Q: What does rev-vdW-DF2 give for CH3F adspecies on the Si termination of CoSi2(111)?
A: The C-H bond length within the adsorbate is 1.10 Å and the C-F bond length within the adsorbate is 1.41 Å.